Calculated properties

willemite-II Si3N4, neutral nitrogen vacancy (V(N)), in the silicon-rich limit, using a cell of 28 atoms / LDA (remark: doubtful: it includes the strain energy of another functional's geometry) / formation energy: 3.51 eV
trigonal Mo2W2SSe7 (P3m1, no. 156), neutral selenium vacancy (V(Se)) (site 4 of 7), pure-element reservoirs, 36-atom supercell / GGA-PBE (remark: doubtful: it includes the strain energy of another functional's geometry) / formation energy: 2.68 eV
monoclinic ordered Hf0.5Zr0.5O2 (Pc, no. 7), neutral zirconium-on-hafnium antisite (Zr(Hf)), pure-element reservoirs, 24-atom supercell / LDA (remark: doubtful: it includes the strain energy of another functional's geometry) / formation energy: 0.33 eV
NaLi3S2 (Fd-3m), neutral S interstitial, 24-atom cell, from the pure elements / r²SCAN / formation energy: 2.80 eV
monoclinic Al3Ga4ScN8 (Pm, no. 6), neutral gallium vacancy (V(Ga)) (site 1 of 4), pure-element reservoirs, 32-atom supercell / MACE-MPA-0 (machine-learned potential) (remark: doubtful: the cell, or its vacuum, may be too small for this result) / formation energy: 5.80 eV
Si4C (Cm), neutral Si vacancy (site 8 of 8), 30-atom cell, Si-rich / optB88-vdW (remark: doubtful: it includes the strain energy of another functional's geometry) / formation energy: 0.33 eV
InBi2SbTe3Se3, neutral indium-on-tellurium antisite (In(Te)) (next to 2 Bi, 2 In and 2 Sb) in a sheet, pure-element reservoirs, 20-atom supercell / GGA-PBE / formation energy: 1.50 eV
monoclinic W3S4Se2 (Cm, no. 8), neutral tungsten vacancy (V(W)) (next to 5 S and 1 Se), pure-element reservoirs, 27-atom supercell / LDA (remark: doubtful: it includes the strain energy of another functional's geometry) / formation energy: 6.52 eV
orthorhombic ReW2NbS8 (Pmm2, no. 25), neutral sulfur vacancy (V(S)) (site 4 of 4), pure-element reservoirs, 24-atom supercell / LDA (remark: doubtful: it includes the strain energy of another functional's geometry) / formation energy: 3.94 eV
tetragonal PbTiO3 (P4mm), neutral O vacancy (1-fold site), 30-atom cell, from the pure elements / LDA (remark: doubtful: it includes the strain energy of another functional's geometry) / formation energy: 5.59 eV
orthorhombic Zn2Hg2CdTe5 (Imm2, no. 44), neutral mercury self-interstitial (Hg(i)), pure-element reservoirs, 30-atom supercell / GGA-PBEsol / formation energy: 1.44 eV
Sn2SiGe3 (P3m1), neutral Si vacancy (next to 4 Sn), 36-atom cell, from the pure elements / GGA-PBEsol (remark: doubtful) / formation energy: 1.08 eV
Li4CaMgSi2 (R3m), neutral Ca-on-Li antisite (next to 3 Li and 3 Si), 32-atom cell, from the pure elements / r²SCAN (remark: doubtful: it includes the strain energy of another functional's geometry) / formation energy: 0.48 eV
monoclinic NbTaO5 (Pm, no. 6), neutral tantalum self-interstitial (Ta(i)), pure-element reservoirs, 28-atom supercell / LDA (remark: doubtful: it includes the strain energy of another functional's geometry) / formation energy: 1.12 eV
skutterudite CoSb3, neutral cobalt-on-antimony antisite (Co(Sb)), in the cobalt-rich limit, using a cell of 32 atoms / GGA-PBE / formation energy: 2.62 eV
fluorite-type CoSi2 (Fm-3m, no. 225), neutral silicon vacancy (V(Si)), in the silicon-rich limit, using a cell of 24 atoms / r²SCAN (remark: doubtful: it includes the strain energy of another functional's geometry) / formation energy: 2.67 eV
cubic AgSe (F-43m, no. 216), neutral silver vacancy (V(Ag)), in the silver-rich limit, using a cell of 32 atoms / r²SCAN (remark: doubtful: it includes the strain energy of another functional's geometry) / formation energy: 0.76 eV
orthorhombic AlMgB4 (Immm, no. 71), neutral aluminum vacancy (V(Al)), pure-element reservoirs, 24-atom supercell / GGA-PBEsol / formation energy: 2.27 eV
Cr2Se3 (R-3), neutral Cr vacancy (site 3 of 3), 30-atom cell, Se-rich / GGA-PBEsol / formation energy: 0.50 eV
wurtzite BeO (P6_3mc, no. 186), neutral oxygen self-interstitial (O(i)), +2.4% biaxial (0001) strain, 36-atom supercell, Be-rich conditions / r²SCAN (remark: doubtful: it includes the strain energy of another functional's geometry) / formation energy: 9.01 eV
elpasolite AgCs2SbCl6, neutral cesium self-interstitial (Cs(i)), pure-element reservoirs, 30-atom supercell / WC (remark: doubtful: it includes the strain energy of another functional's geometry) / formation energy: -0.89 eV
MoSi2-type Hf2Cu (I4/mmm), neutral Cu-on-Hf antisite, under -1% of biaxial strain in the (001) plane, 27-atom cell, Cu-rich / r²SCAN (remark: doubtful: it includes the strain energy of another functional's geometry) / formation energy: 1.12 eV
Ti3Sn (Pm-3m), neutral Ti vacancy, 32-atom cell, Sn-rich / r²SCAN / formation energy: 1.26 eV
trigonal NbHfN2 (P3m1, no. 156), neutral nitrogen vacancy (V(N)), pure-element reservoirs, 36-atom supercell / GGA-PBE (remark: doubtful: it includes the strain energy of another functional's geometry) / formation energy: 2.87 eV